Computed values

trigonal MgScTi (P3m1) | hybrid DFT (HSE06) | Debye temperature ΘD from the average sound velocity: 441.1 K
monoclinic Sc2Ti2O7 (C2/m) | PET-OMAD-S (machine-learned potential) | Debye temperature ΘD from the average sound velocity: 520.9 K
rhombohedral B2NP (R3m) | hybrid DFT (HSE06) | Debye temperature ΘD from the average sound velocity: 1253 K
orthorhombic SrLaIr4Ge4 (Cmmm) | DFT (r2SCAN) | Debye temperature ΘD from the average sound velocity: 328.8 K
tetragonal Si3GeSn2 (I-4m2) | DFT (LDA) | Debye temperature ΘD from the average sound velocity: 358.7 K
orthorhombic ordered Ga0.4Al0.6Sb0.6As0.4 (Imm2) | PET-OMat-S (machine-learned potential) | Debye temperature ΘD from the average sound velocity: 294.1 K
monoclinic CuAl2Se3Cl (Cm) | DFT (PBEsol) | Debye temperature ΘD from the average sound velocity: 249.4 K
tetragonal Al6As5Sb (P-4m2) | DFT (PBEsol) | Debye temperature ΘD from the average sound velocity: 359.0 K
rhombohedral CdInPSe (R3m) | DFT (PBEsol) | Debye temperature ΘD from the average sound velocity: 234.5 K
orthorhombic Sc4AsP2Te (Cmmm) | DFT (r2SCAN) | Debye temperature ΘD from the average sound velocity: 446.7 K
rhombohedral ordered Mg0.25Cd0.75S0.25Te0.75 (R3m) | DFT (PBEsol) | Debye temperature ΘD from the average sound velocity: 172.9 K
trigonal SnSi3CGe3 (P3m1) | hybrid DFT (HSE06) | Debye temperature ΘD from the average sound velocity: 465.8 K
Ba3Sc4O9 (R-3) | DFT (PBEsol) | Debye temperature ΘD from the average sound velocity: 479.7 K
monoclinic Rb2BaThS4 (P2/m) | DFT (PBEsol) | Debye temperature ΘD from the average sound velocity: 223.3 K
orthorhombic CsVTe3 (C2221) | DFT (PBEsol) | Debye temperature ΘD from the average sound velocity: 138.6 K
rhombohedral ordered Ba3Mo0.5W0.5O6 (R-3) | PET-OMat-S (machine-learned potential) | Debye temperature ΘD from the average sound velocity: 263.6 K